DFT results

formula & system & functional & remark & result \\
\hline
α-cristobalite SiO2(101) with 4.9 single silanols per nm² & C atom (in C4H11NSi; bonded to 2 H and Si) of the adsorbed product of the step O-SiMe2(NMe2)* + H → O-SiMe(NMe2)(CH2)* + H2 (earlier: SiMe2(NMe2)2 binds at O-H and loses NMe2 as HNMe2), coverage 0.61 per nm² & HSE06 ΔSCF on r2SCAN+rVV10 geometries & its lab check passed, but had no case like this; the product may have lower forms; less sure, as electrons probably drifted into a level that the hole pulls down; about the mean of a spin-split line & C 1s XPS peak position on a binding-energy scale zeroed at the adsorbate-free surface's vacuum level and calibrated with one measured line 290.96 eV \\
Ru(0001) with one hcp-bound O atom per four top-layer Ru atoms (2×2 periodicity) & C atom (in C8H13Pt; bonded to 3 H and C) of the adsorbed product of the step Pt(MeCp)Me3 → Pt(MeCp)Me2* + Me*, at a coverage of 0.99/nm² & RPBE ΔSCF on r2SCAN+rVV10 geometries & its lab check passed, but had no case like this; the product may have lower forms; the hole is probably overscreened in this small cell; a charge-transfer final state, so the main line may lie higher & C 1s BE (vs. E$_{F}$, one-point calibration to experiment) 285.80 eV \\
hydroxylated m-HfO$_{2}$($\bar{1}$11) slab with 2.3 singly coordinated and 2.3 bridge-bonded OH groups per nm² of surface & C atom (bonded to 3 H and O) of intact adsorbed SiMe3(OMe), at a coverage of 0.76/nm² & PBEsol ΔSCF on r2SCAN+rVV10 geometries & its lab check passed, but had no case like this; at best metastable, as a reacted form is lower & C 1s XPS peak position on a binding-energy scale zeroed at the adsorbate-free surface's vacuum level and calibrated with one measured line 291.71 eV \\
Si(100)-(2×1), with one F on each dimer atom & C atom (in C2H5; bonded to 3 H and C) of reacted GaEt3 (split into C4H10FGa (with F from the slab, with no bond to the surface) and C2H5 (on Si)), coverage 0.85 per nm² & r2SCAN ΔSCF on r2SCAN+rVV10 geometries & its lab check passed, but had no case like this; other products may be lower & C 1s XPS peak position on a binding-energy scale zeroed at the adsorbate-free surface's vacuum level and calibrated with one measured line 290.52 eV \\
Ir(111), with a quarter layer of O in fcc hollows (2×2) & C atom (bonded to 3 H and Si; one of 3 alike) of intact adsorbed SiMe3(NMe2), coverage 0.98 per nm² & RPBE ΔSCF on r2SCAN+rVV10 geometries & its lab check passed, but had no case like this; at best metastable, as a reacted form is lower & C 1s BE (vs. E$_{F}$, one-point calibration to experiment) 283.93 eV \\
bare Mo(110) & C atom (in C6H5S; bonded to H and 2 C, and to Mo of the surface; C-C 1.43 to 1.44 Å, C-surface Mo 2.55 Å; one of 2 alike) of reacted PhSH (split into C6H5S (on Mo) and H (on Mo)), coverage 0.89 per nm² & RPBE ΔSCF on r2SCAN+rVV10 geometries & its lab check passed, but had no case like this; other products may be lower & C 1s BE (vs. E$_{F}$, one-point calibration to experiment) 284.65 eV \\
clean (0001)-oriented α-Al$_{2}$O$_{3}$ surface & C atom (bonded to 3 H and Al, and to Al of the surface; one of 2 alike) of intact adsorbed AlMe2(OiPr), at a coverage of 0.73/nm² & HSE06 ΔSCF on r2SCAN+rVV10 geometries & its lab check passed, but had no case like this; at best metastable, as a reacted form is lower & C 1s XPS peak position on a binding-energy scale zeroed at the adsorbate-free surface's vacuum level and calibrated with one measured line 289.53 eV \\
gaseous tetramethylgermane (GeMe4) & C atom (bonded to 3 H and Ge; one of 4 alike), isolated molecule & RPBE ΔSCF on r2SCAN+rVV10 geometries & - & C 1s binding energy (referenced to the vacuum level, calibrated to one measured line) 289.73 eV; C 1s BE shift from C with 4 bonded H neighbors in CH$_{4}$ vapor -1.11 eV \\